{"formula": "gold diantimonide (AuSb2)", "sg": "No. 205", "xc": "DFT-r2SCAN", "average C_abs/V of a small sphere in water (λ = 700–1350 nm) [μm² per μm³]": 3.9, "average C_abs/V of a small sphere in water (λ = 400–700 nm) [μm² per μm³]": 9.7}
{"formula": "LiPt", "sg": "No. 187", "xc": "phonons alone in PBEsol, at 300 K, with spin-orbit coupling", "intrinsic (phonon-limited) resistivity ρe-ph at T = 300 K with spin-orbit coupling (SOC) [μΩ-cm]": 5.58, "electron mean free path at 300 K including spin-orbit coupling [nm]": 21.5}
{"formula": "TiSnO3", "sg": "No. 148", "xc": "DFT-r2SCAN", "electron effective mass m* [m0]": 1.75}
{"formula": "Lu2Cr2C3", "sg": "No. 12", "xc": "DFT-r2SCAN", "theoretical density [g cm⁻³]": 9.15, "E_hull (compound itself excluded from the hull) [meV per atom]": -25, "cohesion energy [eV per atom]": 5.87, "electronic density of states at the Fermi level N(EF) [per eV per atom]": 0.35}
{"formula": "KBrCl2", "sg": "No. 61", "xc": "r2SCAN+rVV10", "theoretical band gap [eV]": 2.83}
{"formula": "Ca2Se", "sg": "No. 166", "xc": "DFT-PBE", "theoretical density [g cm⁻³]": 2.69, "E_hull (compound itself excluded from the hull) [meV per atom]": 67, "cohesion energy [eV per atom]": 3.43, "electronic density of states at the Fermi level N(EF) [per eV per atom]": 0.40}
{"formula": "AgAuBr4", "sg": "I4/mcm", "xc": "DFT-HSE06", "theoretical band gap [eV]": 1.29}
{"formula": "lithium zinc nitride (LiZnN)", "sg": "No. 216", "experiment": "density = 4.61 g/cm³ (antifluorite type)", "xc": "DFT-r2SCAN", "theoretical density [g cm⁻³]": 4.96, "E_hull (compound itself excluded from the hull) [meV per atom]": -94}
{"formula": "CsIr2In9", "sg": "P6/mmm", "xc": "DFT-r2SCAN", "formation energy from the elements [eV per atom]": -0.32}
{"formula": "perovskite cadmium titanate", "sg": "No. 62", "experiment": "density = 6.5 g/cm³ (orthorhombic, 298 K)", "xc": "r2SCAN+U", "theoretical density [g cm⁻³]": 6.28, "E_hull (compound itself excluded from the hull) [meV per atom]": 27}
{"formula": "LaTeCl", "sg": "No. 129", "xc": "r2SCAN with spin-orbit coupling", "r²SCAN bandgap Eg with SOC [eV]": 0.69, "topologically nontrivial band gap (r2SCAN) [eV]": 0.00}
{"formula": "Tl2Nb3S6", "sg": "No. 155", "xc": "r2SCAN+rVV10", "theoretical density [g cm⁻³]": 6.16, "E_hull (compound itself excluded from the hull) [meV per atom]": -4, "cohesion energy [eV per atom]": 5.11, "electronic density of states at the Fermi level N(EF) [per eV per atom]": 0.27}
{"formula": "Al4NbCN4", "sg": "No. 156", "xc": "PBEsol, Reuss's bound at 300 K", "PBEsol-calculated K_Reuss at 300 K [GPa]": 210.9}
{"formula": "Ba2HfO4", "sg": "Pnma", "xc": "DFT-r2SCAN", "low-frequency dielectric constant": 9.9}
{"formula": "cesium borohydride (CsBH4)", "sg": "No. 129", "experiment": "CsBH4 (face-centred cubic, Fm-3m): formation enthalpy = -63 kcal/mol, or -0.455 eV/atom (298 K)", "xc": "r2SCAN+rVV10", "formation energy from the elements [eV per atom]": -0.48}
{"formula": "Ti2AlB2", "sg": "No. 187", "xc": "r2SCAN+rVV10", "magnetic moment [μB/atom]": 0.00}
{"formula": "HgI2-type zinc chloride", "xc": "r2SCAN+D4", "remark": "without LO-TO splitting", "highest-frequency Γ mode without LO–TO splitting [cm^-1]": 315}
{"formula": "Li4ThGe2", "sg": "No. 166", "xc": "r2SCAN+rVV10", "atomic volume [Å3/atom]": 18.6}
{"formula": "Cs3Ge3BrCl8", "sg": "No. 8", "xc": "r2SCAN+rVV10", "formation energy from the elements [eV per atom]": -1.56}
{"formula": "Cs3Nb2Cl15", "sg": "No. 2", "xc": "r2SCAN+rVV10", "theoretical density [g cm⁻³]": 3.05, "E_hull (compound itself excluded from the hull) [meV per atom]": 19, "cohesion energy [eV per atom]": 3.51}
{"formula": "CaBr2O4", "sg": "No. 12", "case": "gap: HSE06, wavelength: 589, thickness: 500", "xc": "r2SCAN with independent particles and HSE06's gap, where absorption reaches 1 per μm", "remark": "by direct transitions alone, 0.08 eV above the indirect gap", "absorption onset (α = 1 μm⁻¹) [eV]": 2.91}
{"formula": "RhGeSi2As3", "sg": "No. 1", "xc": "r2SCAN+rVV10", "theoretical density [g cm⁻³]": 5.76, "E_hull (compound itself excluded from the hull) [meV per atom]": 17, "cohesion energy [eV per atom]": 4.40}
{"formula": "Na2Tl2SiSe4", "sg": "No. 15", "xc": "r2SCAN+rVV10", "lowest zone-centre optical mode frequency [cm^-1]": 24, "frequency of the highest optical mode at the Γ point (LO–TO splitting included) [cm^-1]": 448}
{"formula": "NbBi4", "sg": "No. 124", "xc": "isotropic Eliashberg theory in PBEsol", "isotropic Migdal–Eliashberg critical temperature [K]": 0.9}
{"formula": "ScSiTe", "sg": "No. 164", "xc": "DFT-r2SCAN", "theoretical density [g cm⁻³]": 4.43, "E_hull (compound itself excluded from the hull) [meV per atom]": 231, "cohesion energy [eV per atom]": 4.41, "electronic density of states at the Fermi level N(EF) [per eV per atom]": 0.20}
{"formula": "alpha-Bi2O3", "sg": "P21/c", "experiment": "formation enthalpy = -570.7 kJ/mol (298 K)", "xc": "DFT-r2SCAN", "formation energy from the elements [eV per atom]": -1.28}
{"formula": "Na3AgSe2", "sg": "P-4m2", "xc": "DFT-HSE06", "magnetic moment [μB/atom]": 0.00}
{"formula": "Tl4HgBr6", "sg": "No. 128", "xc": "r2SCAN+rVV10", "theoretical density [g cm⁻³]": 7.29, "E_hull (compound itself excluded from the hull) [meV per atom]": -14, "cohesion energy [eV per atom]": 2.60}
{"formula": "LaCoBN", "sg": "No. 129", "xc": "r2SCAN+rVV10", "atomic volume [Å3/atom]": 12.7}
{"formula": "bismuth phosphide (BiP)", "sg": "No. 36", "xc": "DFT-r2SCAN", "magnetic moment [μB/atom]": 0.00}
{"formula": "Ba2ZnGe3", "sg": "No. 44", "xc": "r2SCAN+rVV10", "theoretical density [g cm⁻³]": 5.70, "E_hull (compound itself excluded from the hull) [meV per atom]": 19, "cohesion energy [eV per atom]": 3.67, "electronic density of states at the Fermi level N(EF) [per eV per atom]": 0.33}
{"formula": "Nb4C3H", "sg": "Pm-3m", "xc": "PBEsol with the coupling to phonons", "electronic specific heat coefficient γ [mJ/(mol K²)]": 10.61}